orthorhombic LuPd2Si (100) (Pnma), t_film = 7.1 Å
functional: DFT-HSE06
work function: 4.49 eV

orthorhombic Ta7Nb5 (Cmmm), point defect Mo_{Nb} (site 3 of 3), site fraction 1/10
functional: DFT-PBEsol
substitution energy: -0.26 eV